First-principles data

orthorhombic GaIn4Te4Se in Imm2, (100)-oriented surface, 6.4 Å thin film by PET-OMAD-S (machine-learned potential) => surface energy 0.40 J/m^2
MgS in P42/mnm, (101) surface, 10.5 Å film by PET-OMat-S (machine-learned potential) => surface energy 0.57 J/m^2
Al3As2Sb in P63mc, (10-10) surface, 3.6 Å film by GGA-PBEsol => surface energy 0.56 J/m^2
cubic MoW in Fd-3m, (111)-oriented surface, 3.6 Å thin film by EAM (force field) => surface energy 3.22 J/m^2
orthorhombic TiZr2GeO8 in Imm2, (100)-oriented surface, 9.9 Å thin film by GGA-PBEsol => surface energy 1.02 J/m^2
trigonal Be2MgP2 in P-3m1, (11-20)-oriented surface, 7.3 Å thin film by HSEsol (remark: doubtful: it includes the strain energy of another functional's geometry) => surface energy 1.01 J/m^2
Co2CrGe Heusler alloy, (110)-oriented surface, 4.0 Å thin film by WC (remark: doubtful: it includes the strain energy of another functional's geometry) => surface energy 2.25 J/m^2
orthorhombic SnPd2P in Pnma, (010)-oriented surface, 9.2 Å thin film by PET-MAD-S 1.6 (machine-learned potential) => surface energy 0.96 J/m^2
ZrPd5In4 in P4/mmm, (110) surface, 9.4 Å film by r²SCAN+SOC (remark: doubtful: it includes the strain energy of another functional's geometry) => surface energy 0.92 J/m^2
Cu7Al3 in C2/m, (100) surface, 12.8 Å film by SevenNet-l3i5 (machine-learned potential) => surface energy 1.65 J/m^2
orthorhombic silver gallium disulfide, (010)-oriented surface, 11.9 Å thin film by PET-OMAD-S (machine-learned potential) => surface energy 0.36 J/m^2
monoclinic GaCu2Ca2 in C2/c, (100)-oriented surface, 13.7 Å thin film by HSE12s (remark: doubtful: it includes the strain energy of another functional's geometry) => surface energy 0.68 J/m^2
EuIr2Si2 in I4/mmm, (100) surface, 6.1 Å film by GGA-PBEsol => surface energy 2.07 J/m^2
VPd2 in Immm, (100) surface, 9.4 Å film by SevenNet-0 (machine-learned potential) => surface energy 1.76 J/m^2
tetragonal Al4InP5 in I-4, (100)-oriented surface, 8.8 Å thin film by rMS-RPBEl (remark: doubtful: it includes the strain energy of another functional's geometry) => surface energy 1.49 J/m^2
orthorhombic Co2Fe3Mn in Cmmm, (010)-oriented surface, 11.9 Å thin film by DFT-LDA (remark: doubtful: it includes the strain energy of another functional's geometry) => surface energy 3.29 J/m^2
orthorhombic Al4GaAsSb4 in Imm2, (100)-oriented surface, 6.4 Å thin film by HSEsol (remark: doubtful: it includes the strain energy of another functional's geometry) => surface energy 0.72 J/m^2
orthorhombic NiTiP in Pnma, (001)-oriented surface, 13.7 Å thin film by GGA-PBEsol => surface energy 2.50 J/m^2
Ta2PdAl3 in P63/mmc, (10-10) surface, 13.4 Å film by r2SCAN meta-GGA => surface energy 2.27 J/m^2
hexagonal SnNi2Zr in P6_3/mmc, (10-10)-oriented surface, 7.3 Å thin film by r2SCAN meta-GGA => surface energy 2.19 J/m^2
tetragonal PtFeTa4 in P4/mcc, (101)-oriented surface, 7.9 Å thin film by HSE06 hybrid DFT (remark: doubtful: it includes the strain energy of another functional's geometry) => surface energy 2.77 J/m^2
tetragonal Zn2SnCdTe4 in I-4, (100)-oriented surface, 13.0 Å thin film by PET-OMat-S (machine-learned potential) (remark: doubtful: the cells may differ in a second way, such as a distortion that only some of them made, so their differences needn't come from the stated change) => surface energy 0.34 J/m^2
hexagonal Mo2TaC in P6_3/mmc, (11-20)-oriented surface, 4.5 Å thin film by PET-OMat-S (machine-learned potential) => surface energy 2.67 J/m^2
cubic AgAuMg2 in Fm-3m, (110)-oriented surface, 13.9 Å thin film by GGA-PBEsol => surface energy 0.98 J/m^2